[PBEsol+SOC] HfPo in Fm-3m, (001) surface, 8.9 Å film (remark: doubtful): density of states within about 0.2 eV of the Fermi energy = 1.499 states/eV per atom
[r²SCAN-L] Cu2TiTe3, I substituting for Te (next to 3 Cu and 2 Ti) in a sheet, 5.56% I: density of states within about 0.4 eV of the Fermi energy = 0.413 states/eV per atom
[hybrid DFT (HSE06)] lanthanum gold germanide (LaAuGe) in P-6m2, no. 187, (11-20) slab, 4.4-Å-thick slab: density of states within about 0.2 eV of the Fermi energy = 0.578 states/eV per atom
[DFT-PBEsol] Pt-Pd-Ag compound PtPd6Ag in P4/mmm, no. 123, neutral point defect Pt_{Pd} (next to 2 Ag, 8 Pd and 2 Pt), pure-element reservoirs, 32-atom supercell: defect formation enthalpy ΔHf = -0.04 eV
[DFT-PBEsol] Cd5Zn3S3Se5 in P3m1, no. 156: elastic constant C13 = 41.22 GPa, elastic constant C33 = 109.7 GPa, elastic constant C44 = 15.86 GPa, ν (Hill average) = 0.354
[DFT-PBEsol] Ba4MgCuGe4O14 in P-4, no. 81: E_f = -2.28 eV per atom
[DFT (r2SCAN)] PtSi in I4/mcm, (110) surface, 11.6 Å film: density of states within about 0.2 eV of the Fermi energy = 0.238 states/eV per atom
[r²SCAN+SOC] Ag-Cu compound Ag5Cu4 in P-3m1, no. 164, (10-11) slab, 9.5-Å-thick slab: density of states within about 0.2 eV of the Fermi energy = 0.276 states/eV per atom
[hybrid DFT (HSE06)] NiRhF6 in R-3, Mg substituting for Ni, 1 in 4 (remark: doubtful: it includes the strain energy of another functional's geometry): substitution energy = -3.75 eV
[DFT (r2SCAN)] Ti4Cu3Al in P4mm, Nb substituting for Ti (site 2 of 4), 1 in 16: lattice parameter a = 2.998 Å, lattice parameter c = 13.13 Å, doped-site bond distance d_avg, averaged over the 14 nearest neighbours = 2.915 Å, change in average atomic volume = 0.323 %
[hybrid DFT (HSE06)] zirconium tantalum titanium silicide (Zr3Ta2Ti3Si8) in Pm, no. 6: density of states within about 0.4 eV of the Fermi energy = 0.385 states/eV per atom
[PET-OMat-S (machine-learned potential)] lanthanum palladium zinc germanide (La2Pd3ZnGe4) in C222, no. 21, point defect In_{Ge} (site 2 of 3), 1-in-12 replacement: substitution energy = 0.48 eV
[hybrid DFT (HSE06)] rock-salt CaO in Fm-3m, no. 225, point defect Si_{O}, 1-in-16 replacement (remark: doubtful: it includes the strain energy of another functional's geometry): substitution energy = 11.14 eV
[hybrid DFT (HSE06)] lead titanium oxide (PbTi2O5) in Pmmn, no. 59, (1 0 0) slab, 7.4-Å-thick slab: electron affinity (EA) = 2.29 eV
[HISS] Ba2SnBi2 in Cmc21, (100) surface, 4.7 Å film: ionization energy = 4.05 eV
[MS-B86bl] NbPo2H in R3m, no. 160 (remark: doubtful: it includes the strain energy of another functional's geometry): E_f = -0.22 eV per atom
[DFT-PBEsol] UI2O8 in P21/c, P substituting for O (site 2 of 4), 1 in 32: lattice parameter a = 4.143 Å, b = 15.99 Å, lattice parameter c = 5.821 Å, average distance from the dopant atom to the nearest neighboring atom = 2.477 Å, change in average atomic volume = 1.370 %
[r²SCAN+D3(BJ)] corundum-type V2O3 in R-3c, (11-20) surface, 7.2 Å film: net magnetic moment μ = 0.80 μ_B/atom
[hybrid DFT (HSE06)] BaSrHfZrO6 in P2_1, no. 4, point defect Rb_{Ba}, 1-in-4 replacement (remark: doubtful: it includes the strain energy of another functional's geometry): substitution energy = 5.60 eV
[DFT (r2SCAN)] Al2SiGeO6 in P31m: E_f = -2.76 eV per atom
[hybrid DFT (HSE06)] Ge3Si2C in I-4m2, no. 119: density of states within about 0.4 eV of the Fermi energy = 0.020 states/eV per atom
[DFT (r2SCAN)] C15 TbAl2: density of states within about 0.4 eV of the Fermi energy = 1.594 states/eV per atom, spin polarisation in the vicinity of the Fermi level = -74.21 %, largest single-site spin moment (m_max) = 6.007 μB
[hybrid DFT (HSE06)] lanthanum palladium nickel antimonide (La2PdNiSb2) in P-6m2, no. 187, (11-20) slab, 4.5-Å-thick slab: ionization energy = 4.30 eV
[DFT-PBEsol] chromium platinum boride (Cr2Pt6B) in Fm-3m, no. 225: lattice parameter a = 7.989 Å, crystal density = 16.74 g/cm3, avg. NN distance rNN = 2.229 Å, minimum interatomic distance = 2.059 Å
[DFT (LDA)] SnGeSSe in P21/m, sheet, 1 layer: electron affinity (EA) = 4.00 eV
[hybrid DFT (HSE06)] Ba-Ir-Pd-In compound Ba2IrPdIn4 in Amm2, no. 38, (0 1 0) slab, 9.0-Å-thick slab: workfunction = 3.25 eV
[DFT (r2SCAN)] Fe2P-type Pt2Ge, point defect Pd_{Pt} (10-fold site), 5.56% Pd-doped (remark: doubtful): density of states within about 0.4 eV of the Fermi energy = 0.206 states/eV per atom
[SevenNet-l3i5 (machine-learned potential)] Cd4Si3GeP4As4 in P1, no. 1: bulk modulus B0 = 62 GPa
[DFT-PBEsol] Pd-Ni-Sn compound PdNi2Sn4 in R-3m, no. 166, (0001) slab, 8.9-Å-thick slab: workfunction = 3.97 eV
[hybrid DFT (HSE06)] Y6Ge2SbSe3 in P-1, no. 2, point defect I_{Se} (site 2 of 2), 1-in-12 replacement: substitution energy = 1.98 eV
[PBEsol+SOC] Co-Pt-Ni compound Co2PtNi8 in C2/m, no. 12: net magnetic moment μ = 0.79 μ_B/atom
[GAM] Pt-Au-Ag compound PtAu3Ag4 in P-1, no. 2: density of states within about 0.4 eV of the Fermi energy = 0.319 states/eV per atom